Simulation summary

Task: estimate the DFT (PBEsol) result for CaSrSn2O6 (P4/mmm).
Answer: unit-cell parameter a 5.719 angstrom, lattice parameter c 4.042 angstrom, mass density 5.791 g cm⁻³, ⟨dNN⟩ 2.188 angstrom, shortest center-to-vertex distance in the Sn coordination polyhedron 2.021 angstrom and longest Sn–X distance (X = first-shell neighbor) 2.022 angstrom

Task: estimate the PET-MAD-S 1.6 (machine-learned potential) result for Ti5Al2C3 MAX phase (biaxial ε∥ = -1.5%, (0001) plane).
Answer: strain energy 6.240 meV/atom and average in-plane normal stress (+ tensile, − compressive) -5.067 GPa

Task: estimate the revPBE result for AlYO3 (P3m1) (at 6 GPa).
Answer: wavenumber of the lowest-lying optical phonon at the Brillouin zone centre (negative if imaginary) 139.2 cm-1

Task: estimate the DFT (PBEsol) result for AuLi2AsS4 (P-42m).
Answer: mass density 4.215 g cm⁻³, ⟨dNN⟩ 2.291 angstrom, unit-cell parameter a 5.448 angstrom, lattice parameter c 5.495 angstrom and mean distance between the lithium site and the 4 closest atoms 2.407 angstrom

Q: What does DFT (PBEsol) give for Pt3Ta2Se8 (Pbam) (-2% biaxial strain in the (001) plane)?
A: The strain energy is 4.053 meV/atom and the average in-plane normal stress (+ tensile, − compressive) is -1.387 GPa.

Task: estimate the DFT (r2SCAN) result for AgCuAl (P3m1) (at 9 gigapascals).
Answer: change in cell volume -6.347 %

Q: What does PBE+D3(BJ) give for Sn2Se3S (Cm) (remark: doubtful)?
A: The me* is 0.29 m0.

Task: estimate the DFT (LDA) result for rock salt lanthanum monosulfide (Fm-3m).
Answer: density of states N(E) averaged over approximately EF ± 0.2 eV 0.532 states/eV per atom, ⟨vF⟩ 7.388 10⁵ m/s, isotropic shear modulus μ (Hill approximation) 44.69 GPa, VRH Young's modulus 116.1 GPa, C11 237.6 GPa and C12 25.58 GPa

Q: What does DFT (PBE) give for TaNb3P4 (P1) (P1 ordering, 50% unlike pairs)?
A: The mean atomic volume is 15.9 Å³/atom.

Task: estimate the HSEsol result for an ultrathin sheet of SnSSe (remark: doubtful).
Answer: IP 6.82 eV

Q: What does rev-vdW-DF2 give for Cd2Bi2Te5 (P-3m1) (+1.5% uniaxial strain parallel to [1-100])?
A: The strain energy is 0.688 meV/atom and the axial stress under uniaxial loading (tensile positive) is 0.452 GPa.

Q: What does MACE-MPA-0+D3(BJ) (machine-learned potential) give for 1T-hafnium disulfide (biaxial ε∥ = -1.5%, (0001) plane)?
A: The mean atomic volume is 21.1 Å³/atom.

Q: What does DFT (PBE) give for WC-type NbN (P-6m2) (at 2.5 GPa)?
A: The unit-cell parameter a is 2.952 angstrom, the lattice parameter c is 2.874 angstrom, the mass density is 8.187 g cm⁻³, the ⟨dNN⟩ is 2.229 angstrom, the shortest center-to-vertex distance in the N coordination polyhedron is 2.229 angstrom and the longest N–X distance (X = first-shell neighbor) is 2.229 angstrom.
In the lab, NbN (WC type, P-6m2) at ambient pressure shows a = 2.95 Å (Nb-rich limit of homogeneity range). In the lab, NbN (phase not stated) at ambient pressure shows a density of 8.47 g/cm³.

Q: What does DFT (PBEsol) give for TiCrC2 (R-3m) (+1.5% biaxial strain in the (0001) plane)?
A: The density of states N(E) averaged over approximately EF ± 0.2 eV is 0.553 states/eV per atom, the ⟨vF⟩ is 2.673 10⁵ m/s, the strain energy is 7.685 meV/atom and the average in-plane normal stress (+ tensile, − compressive) is 8.974 GPa.

Task: estimate the GFN1-xTB (tight binding) result for WZrS3Se (P3m1) (remark: doubtful: it relaxed to a cell whose proportions differ from the given one's by over 8%).
Answer: C33 79.54 GPa, C44 8.38 GPa and polycrystalline Poisson's ratio ν (Hill average) 0.317

Q: What does DFT (LDA) give for IrNi3Si4 (Pm)?
A: The density of states N(E) averaged over approximately EF ± 0.2 eV is 0.268 states/eV per atom.

Q: What does SCAN give for a sheet of SnSe2?
A: The IP is 6.33 eV.

Task: estimate the PET-OMat-S (machine-learned potential) result for Pt3Pd3GeSi2 (P-62m) (biaxial ε∥ = +1.2%, (0001) plane).
Answer: strain energy 2.749 meV/atom and average in-plane normal stress (+ tensile, − compressive) 2.008 GPa

Q: What does DFT (PBEsol) give for Li2TaNbO6 (R3) (biaxial ε∥ = -1%, (0001) plane)?
A: The theoretical electronic band gap is 3.50 eV.

Q: What does RPBE give for Cs3LuBr6 (Fm-3m) (at 1 gigapascals) (remark: doubtful)?
A: The mh* (harmonic average over directions) is 2.529 m0.

Q: What does DFT (PBE) give for Ga2AlSb3 (I-4m2)?
A: The mass density is 4.887 g cm⁻³, the ⟨dNN⟩ is 2.694 angstrom, the unit-cell parameter a is 4.404 angstrom, the lattice parameter c is 18.63 angstrom and the mean distance between the antimony site and the 4 closest atoms is 2.694 angstrom.

Q: What does GFN1-xTB (tight binding) give for In4PAs3 (I-42m)?
A: The mean atomic volume is 27.7 Å³/atom.

Q: What does MACE-MPA-0 (machine-learned potential) give for BaCaZr2O6 (Pmm2)?
A: The mean atomic volume is 15.1 Å³/atom.

Task: estimate the SCAN result for Sn5Ge7Si4 (P3m1) (remark: doubtful: it includes the strain energy of another functional's geometry).
Answer: formation energy per atom 0.14 eV per atom

Q: What does DFT (r2SCAN) give for an ultrathin sheet of TaMoS2Se2 (remark: doubtful)?
A: The E_vac − EF is 5.86 eV.

Task: estimate the DFT (LDA) result for Zn5SSe2Te2 (Imm2) (-1.6% uniaxial strain parallel to [100]).
Answer: theoretical smallest direct gap 0.773 eV

Q: What does PBE0@PBE give for SnPtS2Se2 (P3m1)?
A: The theoretical electronic band gap is 1.24 eV.

Q: What does DFT (LDA) give for TiPtTe4 (P2/m) (remark: doubtful: it includes the strain energy of another functional's geometry)?
A: The formation energy per atom is -0.46 eV per atom.

Task: estimate the DFT (PBE) result for Ni2Al2Si (P63/mmc).
Answer: mean atomic volume 14.2 Å³/atom

Task: estimate the PET-MAD-S 1.6+D3(BJ) (machine-learned potential) result for cesium magnesium fluoride (Pm-3m).
Answer: mean atomic volume 14.6 Å³/atom

Q: What does MACE-MPA-0 (machine-learned potential) give for Pb3HfZrNbO9 (P3m1)?
A: The compression modulus is 121 GPa.

Q: What does PBE+D3(BJ) give for HfSSe (P3m1) (remark: doubtful)?
A: The mean atomic volume is 22.9 Å³/atom.